Relaxed structures from a DFT study of B on Se's site in MgZn3Se4 (P-43m)

They can include metastable forms and reference structures, such as a clean host or a free molecule. Learned potentials proposed many of the starting structures, and made any amorphous part.

A periodic cell (BMg6Se23Zn18, charge +5), relaxed in r2SCAN:
48
Lattice="-5.7376 -5.7376 5.7376 -5.7376 5.7376 5.7376 -5.7376 0 -11.4751" pbc="T T T"
Zn -8.293 0.319 -8.9
Se -9.919 4.185 -7.22
Se -7.241 1.407 -7.075
Se -10.219 -1.894 -6.886
Zn -8.093 -2.702 -5.847
Mg -5.668 0 -5.635
Mg -11.418 0.118 -5.649
Zn -8.618 2.868 -5.597
Se -12.707 -1.875 -4.47
Se -9.956 1.457 -4.188
Se -7.122 -1.477 -4.139
Se -12.959 4.176 -4.129
Zn -3.166 -0.386 -3.153
Zn -8.561 0.011 -2.824
Zn -5.733 2.8 -2.812
Zn -11.338 2.858 -2.809
Zn -14.631 0.326 -2.496
Zn -11.646 -2.684 -2.362
Se -7.223 -4.286 -1.465
Se -9.912 -1.481 -1.413
Se -4.237 -1.539 -1.387
Se -12.804 1.392 -1.438
Se -7.197 1.45 -1.438
Se -10 4.225 -1.352
Mg -5.794 -0.08 -0.039
Zn -8.576 -2.952 0.056
Mg -11.349 -0.041 0.129
Zn -8.565 2.785 0.065
Se -12.882 -1.523 1.481
Se -7.238 -1.479 1.478
Se -9.926 1.438 1.547
Se -4.379 1.356 1.526
Se -7.139 4.221 1.497
Se -9.955 -4.276 1.554
Zn -5.71 -2.907 2.541
Zn -8.559 -0.017 2.933
Zn -11.391 2.754 2.928
Zn -5.764 2.815 2.907
Zn -13.998 -0.407 3.235
Se -10.03 -1.457 4.254
Se -7.157 1.436 4.33
Se -7.062 -4.073 4.445
B -6.054 -2.712 5.464
Mg -6.057 5.264 5.452
Mg -11.501 -0.025 5.728
Zn -8.555 2.815 5.748
Zn -8.999 -2.925 5.769
Se -9.941 1.384 7.162

A periodic cell (BMg6Se23Zn18, charge +4, atomic moments summing to 0.5 μB), relaxed in r2SCAN with forces of up to 0.11 eV/Å left:
48
Lattice="-5.7376 -5.7376 5.7376 -5.7376 5.7376 5.7376 -5.7376 0 -11.4751" pbc="T T T"
Se -7.018 -1.288 -9.766
B -6.325 -0.585 -7.993
Se -7.052 1.232 -7.392
Zn -7.879 -2.142 -6.473
Zn -8.78 3.128 -5.511
Mg -5.695 0.041 -5.45
Se -9.9 1.381 -4.388
Se -7.231 -1.515 -4.24
Zn -11.388 2.533 -2.967
Zn -8.579 -0.003 -2.868
Zn -2.834 0.063 -2.844
Zn -11.706 -2.558 -2.648
Se -10.236 4.445 -1.666
Se -7.18 -4.211 -1.478
Se -15.64 -1.454 -1.531
Se -9.961 -1.48 -1.485
Se -4.271 -1.396 -1.507
Se -12.906 1.43 -1.504
Se -7.248 1.559 -1.535
Mg -5.794 0.039 -0.078
Zn -8.581 -2.862 0.023
Mg -11.369 0.065 -0.026
Zn -8.318 2.673 0.291
Se -4.353 1.601 1.319
Se -12.833 -1.446 1.428
Se -7.187 -1.436 1.416
Se -9.935 -4.19 1.527
Se -9.969 1.486 1.498
Se -7.175 4.381 1.48
Zn -3.239 0.109 2.732
Zn -5.736 -2.831 2.767
Zn -8.543 -0.014 2.847
Zn -11.42 2.892 2.839
Zn -5.732 2.933 2.824
Zn -11.381 -2.83 2.918
Zn -13.982 -0.233 3.119
Se -7.15 -4.186 4.244
Se -4.286 -1.448 4.193
Se -7.144 1.512 4.221
Se -9.962 -1.397 4.259
Zn -8.871 2.626 5.411
Mg -5.87 5.588 5.479
Zn -8.593 -2.826 5.664
Mg -11.43 0.045 5.718
Mg -5.734 -0.003 5.671
Se -7.195 -1.449 7.148
Se -9.975 1.515 7.189
Zn -8.561 0.059 8.501

A periodic cell (BMg12Se47Zn36, charge -1), relaxed in r2SCAN:
96
Lattice="5.7376 11.4751 5.7376 5.7376 5.7376 -11.4751 -5.7376 11.4751 -5.7376" pbc="T T T"
Zn 0.038 14.404 -14.332
Se 1.523 15.775 -12.956
Zn 2.873 8.654 -11.47
Mg -0.01 11.497 -11.472
Zn -2.86 14.34 -11.465
Zn 2.87 14.351 -11.505
Mg 0.011 17.203 -11.51
Zn 2.884 20.08 -11.522
Mg 5.893 6.116 -11.282
Se 4.278 9.987 -9.987
Se 1.487 12.947 -10.012
Se 4.287 15.724 -10
Se -1.458 15.752 -10.009
Se 1.484 18.674 -10.023
Se 4.271 21.481 -10.018
Zn 5.786 8.219 -8.884
Zn 2.878 5.722 -8.599
Zn 0.009 8.605 -8.606
Zn -2.844 11.48 -8.572
Zn 2.886 11.459 -8.621
Zn 5.762 14.321 -8.608
Zn 0.019 14.355 -8.614
Zn 2.874 17.199 -8.619
Zn 0.014 20.064 -8.616
Zn 5.731 20.081 -8.61
Zn 2.88 22.96 -8.62
Se 7.186 9.867 -7.336
Se 4.244 7.195 -7.204
Se 1.467 10.014 -7.206
Se 4.296 12.924 -7.203
Se -1.44 12.957 -7.23
Se 7.231 15.743 -7.2
Se 1.479 15.751 -7.19
Se 4.267 18.672 -7.203
Se 1.479 21.487 -7.216
Se 7.187 21.498 -7.214
Se 4.277 24.444 -7.227
Mg 5.804 11.398 -5.818
Mg 0.003 5.753 -5.749
Zn 2.871 8.609 -5.745
Zn -2.842 8.68 -5.697
Mg -0.026 11.466 -5.732
Zn -3.09 13.998 -5.672
Zn 2.88 14.321 -5.745
Zn 8.685 14.392 -5.728
Mg -0.038 17.164 -5.691
Mg 5.749 17.209 -5.735
Zn 2.86 20.073 -5.733
Se 1.474 7.211 -4.272
Se 4.3 10.007 -4.284
Se 1.476 12.933 -4.272
Se 7.233 12.944 -4.32
Se -1.539 15.636 -4.307
Se 4.268 15.743 -4.269
Se 10.107 15.849 -4.296
Se 7.21 18.683 -4.275
Se 4.26 21.479 -4.268
Se -1.465 10.04 -4.211
Se 1.441 18.703 -4.24
B -4.061 13.078 -4.096
Zn -2.998 11.714 -2.999
Zn 0.017 2.918 -2.862
Zn -2.872 5.75 -2.875
Zn 2.859 5.723 -2.86
Zn -0.012 8.609 -2.876
Zn 2.878 11.457 -2.883
Zn -0.024 14.336 -2.871
Zn 5.752 14.324 -2.892
Zn -2.852 17.145 -2.878
Zn 2.867 17.226 -2.865
Zn 0.035 20.152 -2.778
Se 1.511 4.248 -1.467
Se -1.453 7.186 -1.461
Se 4.293 7.194 -1.462
Se 1.498 9.984 -1.465
Se 4.285 12.93 -1.478
Se 1.468 15.743 -1.478
Se 7.203 15.727 -1.479
Se -1.461 18.675 -1.476
Se 4.254 18.71 -1.459
Se -1.423 12.924 -1.437
Se 1.448 21.616 -1.345
Mg 0.014 5.684 -0.003
Zn 2.896 8.589 0.016
Mg 0.031 11.454 0.01
Mg 5.758 11.479 0.011
Zn 2.871 14.339 -0.016
Mg 0.013 17.22 0.002
Se 1.488 7.184 1.468
Se 4.296 10.01 1.491
Se 1.489 12.944 1.483
Se 7.215 12.948 1.481
Se 4.263 15.754 1.45
Se 1.474 18.703 1.464
Zn 2.907 11.483 2.898
Se 4.296 12.98 4.29

A periodic cell (BMg12Se47Zn36, charge +1), relaxed in r2SCAN:
96
Lattice="5.7376 11.4751 5.7376 5.7376 5.7376 -11.4751 -5.7376 11.4751 -5.7376" pbc="T T T"
B 1.177 17.893 -14.691
Se 1.178 16.342 -13.36
Se 4.24 12.946 -12.925
Se 4.2 24.409 -12.933
Zn 2.85 20.1 -11.556
Mg -0.206 17.339 -11.455
Mg 5.698 11.439 -11.412
Mg 5.714 23.008 -11.435
Mg 5.767 5.923 -11.214
Zn 3.123 14.13 -11.19
Se 1.432 18.708 -10.053
Se 4.312 9.871 -9.969
Se 1.445 12.925 -9.988
Se 7.181 12.954 -10.011
Se -1.501 15.732 -9.981
Se 4.257 15.836 -9.988
Se 7.195 18.701 -9.969
Se 4.231 21.488 -10.034
Se 7.154 24.528 -9.955
Zn 5.615 8.105 -8.71
Zn 5.55 25.941 -8.714
Zn 2.916 11.397 -8.603
Zn 8.505 11.444 -8.581
Zn 0.03 14.391 -8.6
Zn 5.733 14.369 -8.613
Zn 8.613 17.243 -8.561
Zn 2.786 17.277 -8.596
Zn 5.687 20.095 -8.612
Zn 2.837 22.978 -8.642
Zn 8.506 22.982 -8.585
Se 7.103 9.824 -7.359
Se 1.413 10.054 -7.242
Se -1.46 12.931 -7.225
Se 4.269 12.938 -7.237
Se 1.457 15.771 -7.174
Se 7.148 15.787 -7.224
Se 4.204 18.72 -7.207
Se 1.437 21.52 -7.224
Se 7.141 21.504 -7.193
Se 4.239 24.49 -7.231
Se 3.955 7.232 -7.106
Se 10.025 18.708 -7.123
Zn -2.544 14.675 -6.032
Mg 5.728 11.375 -5.828
Zn 8.508 14.348 -5.78
Zn 2.897 14.351 -5.755
Mg 5.673 17.241 -5.753
Mg 5.67 22.99 -5.756
Zn -2.885 8.66 -5.723
Zn 2.699 8.682 -5.655
Mg 0.07 11.526 -5.741
Mg 0.035 17.294 -5.686
Zn 2.829 20.138 -5.732
Zn 8.546 20.111 -5.727
Se -1.325 9.959 -4.32
Se 4.218 10.029 -4.269
Se 7.136 12.914 -4.323
Se 1.493 12.995 -4.258
Se 4.239 15.77 -4.271
Se 9.825 15.841 -4.335
Se 7.107 18.725 -4.285
Se 4.198 21.553 -4.254
Se 1.404 7.185 -4.201
Se -1.451 15.785 -4.235
Se 1.454 18.774 -4.194
Zn -2.582 11.777 -3.426
Zn 2.881 5.781 -2.852
Zn 5.719 8.63 -2.894
Zn 5.668 14.309 -2.905
Zn 2.867 17.259 -2.86
Zn 5.667 20.123 -2.882
Zn 2.762 22.969 -2.853
Zn 0.039 8.619 -2.777
Zn 2.87 11.504 -2.847
Zn 0.076 14.402 -2.826
Zn 8.426 17.227 -2.837
Zn -0.047 20.144 -2.763
Se 1.432 4.292 -1.465
Se -1.427 12.974 -1.544
Se 7.088 15.708 -1.462
Se 4.279 7.232 -1.447
Se 1.493 10.024 -1.425
Se 4.226 12.971 -1.434
Se 1.482 15.822 -1.422
Se 4.236 18.724 -1.449
Se 1.398 21.603 -1.323
Zn 2.888 8.624 0.043
Mg 0.011 11.526 -0.026
Mg 5.708 11.491 0.002
Zn 2.842 14.377 0.042
Zn 8.551 14.375 -0.007
Mg 5.68 17.225 0.017
Se 4.267 10.038 1.513
Se 7.158 12.981 1.474
Se 4.213 15.791 1.519
Zn 5.675 14.348 2.875

A periodic cell (BMg12Se47Zn36, charge +3), relaxed in r2SCAN:
96
Lattice="5.7376 11.4751 5.7376 5.7376 5.7376 -11.4751 -5.7376 11.4751 -5.7376" pbc="T T T"
B -0.022 18.211 -13.906
Se 0.994 16.512 -13.572
Zn 2.824 20.114 -11.478
Mg 5.716 22.958 -11.471
Mg -0.034 17.104 -11.218
Zn 3.207 14.01 -11.114
Se 4.284 9.995 -10.022
Se 1.441 12.887 -9.988
Se 7.187 12.959 -10.022
Se 4.26 15.815 -10.007
Se 1.473 18.683 -9.998
Se 7.197 18.714 -10.001
Se 4.247 21.485 -10.021
Se 7.173 24.459 -9.972
Se -1.524 15.6 -9.924
Zn 5.874 8.644 -8.81
Zn 5.486 25.753 -8.823
Zn 2.911 11.462 -8.568
Zn 0.026 14.301 -8.552
Zn 5.736 14.366 -8.619
Zn 5.699 20.081 -8.618
Zn 2.84 22.943 -8.639
Zn 8.547 22.923 -8.587
Zn 2.844 17.241 -8.541
Se 7.209 10.003 -7.274
Se 1.46 10.004 -7.242
Se -1.473 12.861 -7.21
Se 4.277 12.964 -7.224
Se 1.45 15.739 -7.187
Se 7.154 15.781 -7.245
Se 4.248 18.704 -7.192
Se 9.968 18.743 -7.233
Se 1.45 21.492 -7.229
Se 7.169 21.473 -7.203
Se 4.242 24.443 -7.227
Se 4.065 6.859 -7.037
Zn -2.521 14.693 -6.129
Mg 11.191 17.019 -5.958
Zn 8.444 14.247 -5.864
Mg 5.716 11.444 -5.788
Mg 5.697 22.945 -5.775
Zn 2.775 8.72 -5.673
Mg 0.049 11.474 -5.722
Zn 2.885 14.351 -5.746
Mg 0.01 17.242 -5.709
Mg 5.702 17.223 -5.74
Zn 2.831 20.103 -5.75
Zn 8.569 20.095 -5.736
Se 9.783 15.705 -4.388
Se 1.471 7.171 -4.3
Se -1.42 9.949 -4.294
Se 4.274 9.995 -4.282
Se 1.495 12.944 -4.285
Se 7.149 12.901 -4.297
Se -1.484 15.728 -4.26
Se 4.248 15.754 -4.273
Se 1.465 18.709 -4.253
Se 7.158 18.713 -4.271
Se 4.233 21.505 -4.282
Zn 8.344 17.062 -2.958
Zn 2.878 5.751 -2.886
Zn 0.089 8.59 -2.86
Zn 5.727 8.598 -2.858
Zn 2.868 11.465 -2.879
Zn 5.655 14.284 -2.911
Zn 0.089 14.365 -2.899
Zn 2.856 17.22 -2.877
Zn -0.019 20.088 -2.878
Zn 5.677 20.102 -2.88
Zn 2.804 22.954 -2.93
Zn -2.459 11.328 -2.691
Se 1.414 4.278 -1.52
Se -1.482 7.217 -1.503
Se 4.26 7.195 -1.467
Se 1.482 10.007 -1.469
Se 4.222 12.928 -1.469
Se -1.411 13.021 -1.453
Se 7.083 15.669 -1.459
Se 1.461 15.776 -1.464
Se -1.479 18.675 -1.489
Se 4.24 18.704 -1.473
Se 1.471 21.5 -1.446
Mg 0.005 5.747 -0.009
Zn 2.873 8.606 0.006
Mg 0.055 11.497 -0.001
Mg 5.694 11.452 -0.032
Zn 8.543 14.322 -0.027
Zn 2.849 14.353 -0.016
Mg 5.681 17.217 -0.017
Zn 2.835 20.054 -0.004
Se 7.152 12.932 1.436
Se 4.251 10.011 1.477
Se 4.219 15.776 1.465
Zn 2.85 5.783 2.846
Zn 2.838 11.486 2.838
Zn 5.694 14.34 2.784

A periodic cell (BMg12Se47Zn36, charge -2, atomic moments summing to 0.5 μB), relaxed in r2SCAN:
96
Lattice="5.7376 11.4751 5.7376 5.7376 5.7376 -11.4751 -5.7376 11.4751 -5.7376" pbc="T T T"
Mg 0.236 17.471 -16.972
Zn 0.013 14.385 -14.322
Se 1.503 15.742 -12.945
Zn 2.898 8.63 -11.471
Mg 0 11.479 -11.472
Zn -2.865 14.343 -11.454
Zn 2.858 14.343 -11.485
Mg 0.012 17.218 -11.517
Zn 2.881 20.095 -11.545
Se 4.259 10.005 -9.987
Se 1.467 12.944 -10.002
Se 4.277 15.746 -10.003
Se -1.455 15.758 -10.016
Se 1.477 18.694 -10.021
Se 4.273 21.482 -10.012
Zn 5.862 8.294 -8.905
Zn 2.908 5.738 -8.583
Zn 0.023 8.606 -8.601
Zn -2.848 11.475 -8.569
Zn 2.874 11.464 -8.618
Zn -0.011 14.339 -8.602
Zn 5.75 14.344 -8.608
Zn 2.857 17.214 -8.618
Zn 0.005 20.075 -8.617
Zn 5.736 20.086 -8.613
Zn 2.876 22.952 -8.613
Se 7.172 9.963 -7.252
Se 4.258 7.227 -7.201
Se 1.46 10.023 -7.193
Se 4.277 12.949 -7.198
Se -1.466 12.965 -7.218
Se 1.468 15.757 -7.196
Se 7.225 15.756 -7.197
Se 4.274 18.675 -7.204
Se 1.473 21.486 -7.205
Se 7.202 21.482 -7.211
Se 4.265 24.421 -7.207
Mg 5.776 11.451 -5.769
Mg 0.003 5.741 -5.738
Zn 2.873 8.603 -5.748
Zn -2.846 8.65 -5.726
Mg -0.042 11.482 -5.727
Zn 2.86 14.337 -5.734
Zn 8.658 14.38 -5.719
Mg -0.03 17.19 -5.701
Mg 5.752 17.218 -5.727
Zn 2.869 20.072 -5.734
Zn -3.166 14.035 -5.61
Se 1.475 7.207 -4.272
Se 4.28 10.019 -4.27
Se 1.456 12.957 -4.263
Se 7.221 12.956 -4.278
Se -1.513 15.703 -4.302
Se 4.27 15.751 -4.267
Se 10.067 15.802 -4.286
Se 1.459 18.694 -4.255
Se 7.222 18.679 -4.265
Se 4.269 21.472 -4.271
Se -1.467 10.004 -4.236
B -4.188 13.024 -4.19
Zn -3.139 11.649 -3.141
Zn -2.872 5.749 -2.872
Zn 2.858 5.726 -2.866
Zn -0.008 8.605 -2.881
Zn 2.858 11.477 -2.88
Zn 5.74 14.336 -2.872
Zn -0.067 14.36 -2.859
Zn -2.855 17.151 -2.854
Zn 2.862 17.217 -2.863
Zn 0.005 2.893 -2.84
Zn 0.019 20.119 -2.817
Se 1.49 4.268 -1.48
Se -1.459 7.193 -1.46
Se 4.278 7.211 -1.464
Se 1.473 10.008 -1.462
Se -1.487 12.914 -1.491
Se 4.273 12.938 -1.466
Se 1.465 15.746 -1.466
Se 7.204 15.735 -1.47
Se -1.462 18.688 -1.463
Se 4.269 18.684 -1.472
Se 1.45 21.542 -1.407
Mg 0.01 5.7 0.009
Zn 2.869 8.605 0.01
Mg -0.01 11.498 -0.012
Mg 5.748 11.479 0.011
Zn 2.863 14.349 -0.003
Mg 0.009 17.225 0.008
Se 1.48 7.201 1.478
Se 4.28 10.018 1.485
Se 1.484 12.943 1.482
Se 7.208 12.941 1.482
Se 4.263 15.746 1.464
Se 1.471 18.697 1.469
Zn 2.915 11.511 2.913
Se 4.325 12.938 4.323

A periodic cell (BMg12Se47Zn36, atomic moments summing to 0.6 μB), relaxed in r2SCAN with forces of up to 0.14 eV/Å left:
96
Lattice="5.7376 11.4751 5.7376 5.7376 5.7376 -11.4751 -5.7376 11.4751 -5.7376" pbc="T T T"
B 1.619 18.879 -15.54
Zn 0.017 14.368 -14.327
Se 1.516 15.82 -13.04
Se 4.256 24.391 -12.946
Zn 2.857 14.37 -11.536
Mg 0 17.189 -11.518
Zn 2.865 20.062 -11.518
Mg 5.742 22.942 -11.467
Mg 5.72 5.901 -11.304
Se 4.245 9.987 -10.006
Se 1.463 12.957 -10.032
Se -1.469 15.731 -10.018
Se 4.27 15.727 -10.024
Se 1.466 18.655 -10.035
Se 4.252 21.459 -10.032
Se 7.204 24.42 -10
Zn 5.699 8.295 -8.902
Zn -2.88 11.461 -8.58
Zn 2.858 11.468 -8.63
Zn -0.01 14.333 -8.613
Zn 5.743 14.319 -8.629
Zn 2.863 17.193 -8.622
Zn 8.614 17.2 -8.593
Zn 0.011 20.056 -8.626
Zn 5.721 20.066 -8.615
Zn 2.862 22.939 -8.626
Zn 8.6 22.936 -8.609
Se 7.181 9.835 -7.37
Se 4.238 7.182 -7.228
Se 1.493 9.972 -7.227
Se -1.449 12.912 -7.191
Se 4.282 12.911 -7.229
Se 1.467 15.727 -7.209
Se 7.198 15.733 -7.212
Se 4.252 18.665 -7.208
Se 10.008 18.698 -7.175
Se 1.47 21.463 -7.216
Se 7.172 21.482 -7.218
Se 4.262 24.418 -7.229
Mg 0.033 11.43 -5.76
Mg 5.767 11.368 -5.846
Zn 2.88 14.315 -5.758
Zn 8.603 14.336 -5.751
Zn -2.881 8.617 -5.733
Zn 2.867 8.569 -5.739
Mg 0.009 17.202 -5.734
Mg 5.729 17.203 -5.738
Zn 2.856 20.068 -5.728
Zn 8.571 20.107 -5.738
Mg 5.712 22.953 -5.732
Zn 2.86 25.801 -5.737
Zn -2.849 14.075 -5.522
Se 1.482 7.154 -4.255
Se -1.448 9.996 -4.282
Se 4.29 9.978 -4.303
Se 1.476 12.92 -4.286
Se 7.193 12.887 -4.333
Se -1.445 15.701 -4.27
Se 4.259 15.725 -4.279
Se 9.999 15.758 -4.26
Se 7.191 18.675 -4.269
Se 4.25 21.476 -4.257
Se 1.442 18.698 -4.232
Zn -2.855 11.659 -3.102
Zn 0.002 8.572 -2.878
Zn 2.884 11.444 -2.9
Zn 0.042 14.342 -2.858
Zn 5.728 14.286 -2.912
Zn -2.866 17.16 -2.876
Zn 2.866 17.208 -2.873
Zn 5.73 20.073 -2.864
Zn 0.035 2.882 -2.835
Zn 2.861 5.668 -2.821
Zn 8.563 17.189 -2.845
Zn -0.011 20.116 -2.804
Se -1.464 7.18 -1.469
Se 4.279 7.184 -1.474
Se 1.485 9.976 -1.487
Se -1.448 12.932 -1.497
Se 4.271 12.909 -1.479
Se 1.491 15.741 -1.45
Se 7.169 15.694 -1.48
Se 4.256 18.679 -1.461
Se 1.532 4.157 -1.37
Se 1.422 21.578 -1.354
Mg 0.008 5.677 -0.009
Zn 2.877 8.577 -0.002
Mg 0.015 11.447 -0.017
Mg 5.747 11.456 0.003
Zn 2.886 14.319 0.004
Mg 5.73 17.194 -0.003
Se 1.474 7.172 1.459
Se 4.272 9.994 1.48
Se 1.47 12.926 1.472
Se 7.206 12.93 1.479
Se 4.281 15.723 1.484

A periodic cell (BMg12Se47Zn36, charge +2, atomic moments summing to 0.5 μB), relaxed in r2SCAN:
96
Lattice="5.7376 11.4751 5.7376 5.7376 5.7376 -11.4751 -5.7376 11.4751 -5.7376" pbc="T T T"
B 0.083 18.053 -14.365
Se 1.06 16.403 -13.594
Se 4.258 24.41 -12.934
Zn 2.84 20.099 -11.47
Mg 5.713 22.946 -11.453
Mg -0.068 17.214 -11.394
Zn 3.211 14.018 -11.134
Mg 5.582 5.907 -11.047
Se 4.315 9.972 -10.009
Se 1.457 12.892 -9.985
Se -1.471 15.671 -9.994
Se 4.262 15.811 -10.001
Se 1.454 18.676 -10.026
Se 4.247 21.47 -9.995
Se 7.172 24.44 -9.972
Se 7.219 18.69 -9.937
Zn 5.99 8.599 -8.832
Zn 5.528 25.805 -8.79
Zn 2.924 11.433 -8.58
Zn 0.047 14.352 -8.584
Zn 5.739 14.357 -8.621
Zn 2.828 17.253 -8.558
Zn 0 20.07 -8.597
Zn 5.699 20.071 -8.583
Zn 2.837 22.937 -8.608
Zn 8.526 22.917 -8.571
Zn 8.625 17.21 -8.536
Se 4.159 6.954 -7.31
Se 1.473 9.984 -7.251
Se 7.235 9.995 -7.269
Se -1.435 12.89 -7.222
Se 4.272 12.956 -7.222
Se 1.459 15.761 -7.17
Se 7.147 15.75 -7.224
Se 4.222 18.699 -7.174
Se 1.448 21.477 -7.199
Se 7.158 21.471 -7.159
Se 4.25 24.439 -7.215
Se 10.036 18.676 -7.113
Zn -2.503 14.689 -6.105
Zn 2.852 8.641 -5.774
Mg 5.708 11.417 -5.793
Zn 8.43 14.219 -5.822
Mg 0.072 11.469 -5.737
Zn 2.892 14.355 -5.735
Mg 5.688 17.204 -5.737
Mg 0.04 17.28 -5.67
Zn 2.835 20.105 -5.694
Zn 8.587 20.071 -5.724
Mg 5.672 22.942 -5.732
Se 9.738 15.644 -4.38
Se 1.507 7.159 -4.334
Se -1.382 9.935 -4.308
Se 4.265 9.959 -4.299
Se 1.51 12.931 -4.278
Se 7.115 12.864 -4.272
Se 7.143 18.684 -4.277
Se -1.455 15.739 -4.246
Se 4.243 15.746 -4.242
Se 1.443 18.765 -4.165
Se 4.204 21.522 -4.213
Zn 2.909 5.75 -2.904
Zn 0.12 8.575 -2.885
Zn 2.883 11.442 -2.871
Zn 0.096 14.347 -2.887
Zn 5.656 14.268 -2.871
Zn 8.364 17.037 -2.931
Zn 2.853 17.232 -2.856
Zn 5.683 20.074 -2.885
Zn 2.755 22.925 -2.796
Zn -0.01 20.19 -2.727
Zn -2.414 11.251 -2.643
Se 1.45 4.274 -1.525
Se -1.463 7.21 -1.508
Se 4.272 7.193 -1.458
Se 1.499 9.985 -1.458
Se 4.215 12.905 -1.44
Se -1.39 12.991 -1.435
Se 7.069 15.653 -1.424
Se 1.466 15.758 -1.447
Se 4.226 18.718 -1.441
Se 1.351 21.653 -1.221
Mg 0.013 5.727 -0.01
Zn 2.912 8.612 0.039
Mg 0.091 11.487 0.027
Mg 5.715 11.458 0.008
Zn 2.839 14.332 0.022
Zn 8.55 14.31 -0.002
Mg 5.658 17.201 0.008
Zn 2.786 20.096 -0.005
Se 1.458 7.216 1.452
Se 4.275 10.022 1.522
Se 7.173 12.922 1.49
Se 4.217 15.747 1.512
Zn 2.871 5.792 2.862
Zn 5.676 14.294 2.854

A periodic cell (BMg12Se47Zn36, charge +5), relaxed in r2SCAN:
96
Lattice="5.7376 11.4751 5.7376 5.7376 5.7376 -11.4751 -5.7376 11.4751 -5.7376" pbc="T T T"
B -0.327 16.882 -14.092
Se 1.224 15.985 -13.259
Se 4.24 12.947 -12.936
Se 4.302 18.723 -12.906
Zn -2.862 14.336 -11.463
Zn 2.869 20.054 -11.383
Mg 0.04 17.228 -11.236
Zn 3.206 14.016 -11.072
Se 4.202 10.041 -10.058
Se 1.431 12.909 -9.963
Se 7.2 12.959 -9.987
Se -1.477 15.715 -9.98
Se 4.28 15.808 -9.968
Se 7.207 18.709 -10.002
Se 4.281 21.47 -10.011
Se 1.494 18.707 -9.92
Zn 0.023 14.357 -8.568
Zn 5.74 14.366 -8.597
Zn 5.726 20.064 -8.605
Zn 2.876 22.892 -8.612
Zn 5.779 25.419 -8.642
Zn 2.864 11.509 -8.545
Zn 2.847 17.213 -8.506
Zn 0.005 20.055 -8.492
Zn 5.51 9.075 -8.387
Se 4.506 6.947 -7.506
Se 1.501 9.96 -7.213
Se 7.259 10.017 -7.163
Se -1.445 12.893 -7.223
Se 4.295 12.946 -7.199
Se 1.461 15.726 -7.163
Se 7.203 15.809 -7.223
Se 4.263 18.701 -7.198
Se 1.477 21.496 -7.187
Se 7.193 21.47 -7.213
Se 4.248 24.366 -7.175
Zn 8.26 14.01 -6.096
Zn -2.513 14.674 -6.09
Zn 8.55 20.065 -5.775
Mg 0.05 11.483 -5.747
Mg 5.741 11.5 -5.69
Zn 2.872 14.324 -5.725
Mg 0.034 17.206 -5.67
Mg 5.662 17.197 -5.745
Zn 2.877 20.102 -5.732
Mg 5.749 22.903 -5.732
Zn 2.553 8.929 -5.339
Se -1.389 9.914 -4.314
Se 1.504 12.902 -4.266
Se 4.238 15.738 -4.27
Se 1.499 18.691 -4.263
Se 7.106 18.745 -4.322
Se 4.266 21.497 -4.259
Se 1.462 7.138 -4.234
Se 4.328 10.003 -4.209
Se 7.231 12.962 -4.23
Se -1.472 15.696 -4.225
Se 10.157 15.891 -3.999
Zn 0.098 14.318 -2.888
Zn 5.666 14.345 -2.889
Zn 2.857 17.205 -2.873
Zn 8.2 17.248 -2.882
Zn 0.038 20.082 -2.922
Zn 2.861 22.972 -2.925
Zn 2.911 5.742 -2.829
Zn 0.069 8.566 -2.788
Zn 2.9 11.489 -2.819
Zn 5.661 20.097 -2.849
Zn -2.364 11.239 -2.66
Se 1.442 4.272 -1.479
Se 4.28 12.95 -1.452
Se 1.487 15.727 -1.48
Se -1.433 18.667 -1.497
Se 4.271 18.657 -1.473
Se 1.535 21.459 -1.479
Se 4.279 7.17 -1.409
Se 1.507 9.991 -1.445
Se 7.161 15.698 -1.438
Mg 0.033 5.762 0.003
Zn 2.904 8.601 0.04
Mg 0.068 11.472 0.02
Mg 5.733 11.472 -0.002
Zn 2.872 14.338 -0.007
Mg -0.009 17.145 -0.033
Mg 5.699 17.195 0.005
Zn 2.882 20.024 -0.025
Se 7.213 12.943 1.446
Se 1.541 18.569 1.409
Se 4.289 10.015 1.491
Se 4.274 15.726 1.474
Zn 2.873 5.762 2.82
Zn 2.876 11.508 2.806
Zn 5.767 14.338 2.805
Zn 2.892 17.129 2.89
Se 4.256 13.001 4.245
Mg 5.442 11.177 5.356
